Calculated properties

At the DFT (r2SCAN) level, Zr$_2$TaC$_2$N (space group P$\bar{3}$m1) shows a formation energy of -1.31 eV per atom.

At the DFT (r2SCAN) level, ScInN2 (space group I-42d) (remark: doubtful: it includes the strain energy of another functional's geometry) shows a formation energy of -0.96 eV per atom.

According to rev-vdW-DF2, calcium dicarbide-I (space group I4/mmm) has a formation energy of -0.11 eV per atom. Measurements on it find a formation enthalpy of -59.8 kJ/mol (C11, 298 K).

At the DFT (LDA) level, InGaN2 (space group P-4m2) shows a formation energy of -0.45 eV per atom.

According to DFT-PBEsol, Ta$_2$RhCu (space group I4/mmm) has a formation energy of -0.16 eV per atom.

At the DFT (r2SCAN) level, smithsonite (ZnCO3) (space group R-3c) shows a formation energy of -1.60 eV per atom. Experimentally, ZnCO3 (R-3c) has a formation enthalpy of -1.673 eV/atom (298 K).

At the DFT (LDA) level, Heusler LuNi2Sn (space group Fm-3m) shows a formation energy of -0.56 eV per atom.

According to DFT (r2SCAN), TaVSi (space group P3m1) has a formation energy of 0.07 eV per atom.

According to DFT (r2SCAN), Mg3N (space group P6322) has a formation energy of -0.29 eV per atom.

According to DFT (LDA), AgAuI$_2$ (space group I4/mcm) (remark: doubtful: it includes the strain energy of another functional's geometry) has a formation energy of 0.05 eV per atom.

At the DFT-PBEsol level, Hf$_3$Be (space group P6$_3$/mmc) shows a formation energy of 0.11 eV per atom.

At the DFT-PBEsol level, GaAl$_3$P$_2$As$_2$ (space group P$\bar{4}$m2) shows a formation energy of -0.45 eV per atom.